Computed values

MgMn2O8 (P-3m1), sheet, 1 layer; r2SCAN+rVV10; CBM effective mass 5.17 m0
AlTa$_{2}$ (I4$_{1}$/amd), (001) slab, 19.4 Å thick; r2SCAN+SOC; electronic density of states near the Fermi level (within about 0.2 eV) 0.511 states/eV per atom
La8Bi4SbTe3 (R-3m), neutral Te vacancy, 32-atom cell; HSE06; electronic density of states near the Fermi level (within about 0.4 eV) 0.371 states/eV per atom
S$_{2}$Se$_{2}$TiZr (P2/m); rVV10; atomic volume 23 A^3/atom
TiCoSi (P-62m), In substituting for Ti, 1 in 9; LDA (remark: doubtful: it includes the strain energy of another functional's geometry); ΔE$_{sub}$ 2.9 eV
Co$_{3}$RhSb$_{12}$ (R-3), Pb$_{Sb}$ center (next to 1 Co, 1 Rh and 2 Sb), 1-in-24 replacement; r2SCAN (remark: doubtful); ΔE$_{sub}$ 0.8 eV
Cd$_{2}$HgMg$_{2}$S$_{5}$ (P1), Al$_{Mg}$ center (site 2 of 2), 1-in-6 replacement; r2SCAN+D3(BJ); theoretical maximum gap around the Fermi energy 1.651 eV; theoretical E$_{LUMO}$ − E$_{HOMO}$ 0.000 eV
AgHgSBr (Pmma), As substituting for S, 1 in 8; PBEsol; ΔE$_{sub}$ 1.2 eV
GeIn$_{4}$SnTe$_{8}$ (C2/m); r2SCAN+rVV10; atomic volume 31 A^3/atom
Ga$_{7}$InN$_{8}$ (Pm), Mg$_{Ga}$ center (site 2 of 7), 1-in-14 replacement; HSE06; theoretical maximum gap around the Fermi energy 2.583 eV; theoretical E$_{LUMO}$ − E$_{HOMO}$ 0.000 eV
lithium niobite (LiNbO$_{2}$), Ce$_{Nb}$ center, 1-in-8 replacement; PBEsol; a 2.948 Å; length of lattice vector c 10.41 Å; average of the 6 shortest interatomic distances from the doping site 2.272 Å; change in cell volume per atom 4.220 %
LaLi$_{2}$NaP$_{2}$ (P-3m1), (11-20) slab, 8.6 Å thick; optB88-vdW (remark: doubtful: it includes the strain energy of another functional's geometry); surface energy 1.0 J m-2
HfPdRhSn (F-43m), neutral Va$_{Pd}$ center, cell size N$_{atoms}$ = 32; r2SCAN; electronic density of states near the Fermi level (within about 0.4 eV) 0.570 states/eV per atom
NiO$_{4}$Te (P2$_{1}$/c), F$_{O}$ center (next to 2 Ni and 1 Te), 1-in-24 replacement; PBEsol+DMFT; maximum long-time d-shell magnetic moment in the paramagnetic phase 1.864 μB; maximum short-time (τ = 0) d-shell moment 1.905 μB
Cs$_{2}$K$_{2}$Sb$_{2}$Zn (R-3m), neutral Va$_{Sb}$ center, cell size N$_{atoms}$ = 28; PBEsol (remark: doubtful: the moment doesn't fit the electron count, so bands are partly filled on this k-mesh); total magnetic moment per cell 0.750 μB; maximum atom-resolved spin moment 0.042 μB
Al$_{3}$La$_{3}$RhSn$_{2}$ (P31m), In$_{Sn}$ center, 1-in-6 replacement; rev-vdW-DF2 (remark: doubtful: it includes the strain energy of another functional's geometry); ΔE$_{sub}$ 0.5 eV
BeCuSeTe (Cc); r2SCAN; atomic volume 21 A^3/atom
Cl$_{4}$FeLi (I-4); PET-OMat-S (machine-learned potential) (remark: doubtful: it relaxed to a cell whose proportions differ from the given one's by over 8%); Hill shear modulus 3.13 GPa; VRH-averaged elastic modulus E 7.35 GPa; single-crystal elastic constant C11 7.43 GPa; single-crystal elastic constant C12 -0.46 GPa; single-crystal elastic constant C13 3.42 GPa; single-crystal elastic constant C33 8.69 GPa
Y2RuCo (P4/mmm), Ni substituting for Ru, 1 in 8; r2SCAN; a 4.756 Å; length of lattice vector c 3.362 Å; average of the 8 shortest interatomic distances from the doping site 2.919 Å; change in cell volume per atom -0.154 %
Sc6Te3S2 (C2); HSE06; heat of formation -1.4 eV per atom
MoO$_{2}$Sc (R-3m), (11-20) slab, 7.6 Å thick; r2SCAN; electronic density of states near the Fermi level (within about 0.2 eV) 0.283 states/eV per atom
CN$_{3}$Zr$_{4}$ (P4/mmm), (110) slab, 4.6 Å thick; r2SCAN; theoretical band gap 0.0 eV
θ-Al$_{2}$O$_{3}$, (100) slab, 11.5 Å thick; PBEsol+D3(BJ); valence band maximum below the vacuum level 6.9 eV
FePtSb$_{2}$Ti$_{2}$ (I-42d), (110) slab, 6.4 Å thick; HSE06; surface energy 1.7 J m-2
CMo$_{2}$NTa$_{2}$ (P-3m1); r2SCAN; electronic density of states near the Fermi level (within about 0.4 eV) 0.542 states/eV per atom
S$_{4}$SnV (P2/c), free-standing 2D crystal, thickness of 2 layers; rVV10; cleavage energy 0.4 J m-2
half-Heusler AuHoPb; LDA+U; theoretical band gap 0.0 eV
HfNb$_{2}$Sn$_{2}$Zr (I4mm); PBEsol (remark: without LO-TO splitting); ω$_{max}$(Γ) 246 1/cm
C$_{2}$N$_{5}$Nb$_{4}$Ta$_{3}$ (P3m1); PET-OMat-S (machine-learned potential); compression modulus 309 GPa
AsFLaRh (P4/nmm), (100) slab, 12.0 Å thick; AM05; electronic density of states near the Fermi level (within about 0.2 eV) 0.359 states/eV per atom
CeMgSn$_{2}$ (I-42m); MACE-MPA-0 (machine-learned potential); heat of formation -0.4 eV per atom
NbO$_{4}$Zr (I4$_{1}$md), (110) slab, 4.8 Å thick; LDA (remark: doubtful: it includes the strain energy of another functional's geometry); surface energy 1.4 J m-2